We ran DFT-LDA on a neutral Pd-on-Sb antisite defect (PdSb) (site 3 of 3) in Sr2PdPt3Sb4 (P-4m2, No. 115) (30-atom cell) and found that its density of states within about 0.4 eV of the Fermi level is 0.472 states/eV per atom.
We ran HSE06 hybrid DFT on Cs3Ag2Cl3Br2 (I4/mmm, No. 139) and found that its calculated band gap is 3.01 eV.